First-principles data

Compound & Space group & System & Method & Remark & Result \\
\hline
fluorine substituting for oxygen in amorphous indium gallium zinc oxide (In:Ga:Zn = 3:1:2) & - & site of an O atom bonded in the pristine cell to Zn at 1.94 Å, Ga at 1.95 Å, Zn at 2.06 Å, In at 2.24 Å & r2SCAN & a learned potential made the glass; not checked against measurements; one site in one model; one of its charges may have a lower form; may include the glass's own relaxation; includes a lasting rearrangement of the glass; in a larger cell the conduction band may take its electrons & (1+/1−) level's depth below the conduction band minimum -2.02 eV \\
N on O's site in amorphous In-Zn oxide (In:Zn = 5:1) & - & at an O site originally bonded to In at 2.04 Å, In at 2.07 Å, In at 2.11 Å & HSE06 & a learned potential made the glass; not checked against measurements, and a related check on crystals missed; a single hole may be bound too weakly; one site in one model; includes a lasting rearrangement of the glass & (0/1−) level's depth below the conduction band minimum -0.10 eV; (0/1−) level relative to the valence band maximum 1.95 eV \\
interstitial hydrogen in low-density amorphous InGaZnO$_4$ (5.53 g/cm³) & - & structure 4, 168 atoms per cell & HISS & a learned potential made the glass; not checked against measurements & depth of the thermodynamic transition level ε(+1/-1) below the CBM, using the most stable site for each charge -0.09 eV \\
tetragonal ordered Ge$_{0.25}$Si$_{0.75}$ & P$\bar{4}$m2 & Cd$_{Si}$ defect, at the 2g position of the ordered alloy, a site surrounded by 2 Si and 2 Ge atoms at 2.38 Å on average & DD-RSH-CAM & a charge may not be stable; may be too deep; this method missed its lab check & (1−/2−) level's depth below the conduction band minimum 0.10 eV \\
interstitial H in amorphous In2O3 (in cells of 150 atoms) & - & 150-atom sample no. 6 & HISS & a learned potential made the glass; not checked against measurements & level depth E$_C$ − ε(+1/-1) with each charge at its own most stable site (charge -1 limited to the hydride form) -0.97 eV; depth of the thermodynamic transition level ε(+1/-1) below the CBM, using the most stable site for each charge -0.72 eV \\
oxygen interstitial defect in a-In-Ga-O, In/Ga = 1/1 & - & where the defect of charge 0 is a peroxide species, first O coordinated to Ga at 1.91 Å and In at 2.38 Å, second to In at 2.12 and 2.13 Å & HISS & a learned potential made the glass; not checked against measurements, and a related check on crystals missed; a single hole may be bound too weakly; one site in one model & (0/1−) level's depth below the conduction band minimum 0.47 eV; (1−/2−) level's depth below the conduction band minimum 1.67 eV; (0/1−) level relative to the valence band maximum 3.03 eV; (1−/2−) level relative to the valence band maximum 1.84 eV \\
nitrogen substituting for oxygen in amorphous indium gallium zinc oxide (In:Ga:Zn = 2:2:1) & - & at an O site with original bond lengths of 1.86 and 1.92 Å (Ga–O) and 2.17 Å (In–O) & DD-PBE0 & a learned potential made the glass; not checked against measurements, and a related check on crystals missed; a single hole may be bound too weakly; one site in one model & (1+/0) level's depth below the conduction band minimum 1.31 eV; (1+/0) level relative to the valence band maximum 2.13 eV \\
oxygen vacancy in amorphous In–Ga–Sn–O (In:Ga:Sn = 4:1:1) & - & site mean & r2SCAN & a learned potential made the glass; not checked against measurements; the RPA puts such levels lower in energy; leaves out sites that trap nothing, so probably too deep for the whole film; some of its traps are shallow in r2SCAN, and may ionise in a larger cell & (2+/0) level's depth below the conduction band minimum -0.67 eV; (+2/0) charge transition level below the conduction band minimum, after any downhill hop in each charge state -0.94 eV; E$_c$ − E$_t$(+2/0), both charges kept at one site -0.42 eV \\
orthorhombic Sb2Se3 & Pnma & Er on Sb's site, on the 4c site with 6 Se neighbours at a mean 2.95 Å & HSE06 & the carriers may be the host's own; a charge may not be stable; 4f levels left out & (0/2−) level's depth below the conduction band minimum 0.07 eV \\
ordered Hf$_{0.5}$Zr$_{0.5}$O$_2$ & Cmmm & B$_{i}$ defect & DD-RSH-CAM & a lower state may be missing; a charge may not be stable; the carriers may be the host's own; this method missed its lab check & (3−/4−) level's depth below the conduction band minimum 0.64 eV \\
F-for-O substitution in amorphous Ga-Zn oxide with 1 Ga to every 2 Zn & - & O site originally coordinated by Ga (1.85 Å) and three Zn (2.01, 2.01 and 2.10 Å) & HSE06 & a learned potential made the glass; not checked against measurements; one site in one model; may include the glass's own relaxation & (1+/1−) level's depth below the conduction band minimum 0.02 eV \\
oxygen interstitial defect in a-In-Zn-O, In/Zn = 1/3 & - & site where the 0 charge state forms a peroxide anion, one O coordinated to three Zn at 1.98, 2.04 and 2.42 Å, the other to two Zn at 1.98 and 2.04 Å & r2SCAN & a learned potential made the glass; not checked against measurements, and a related check on crystals missed; a single hole may be bound too weakly; one site in one model; includes a lasting rearrangement of the glass & (0/1−) level's depth below the conduction band minimum 0.21 eV; (1−/2−) level's depth below the conduction band minimum 0.67 eV; (0/1−) level relative to the valence band maximum 0.75 eV; (1−/2−) level relative to the valence band maximum 0.30 eV \\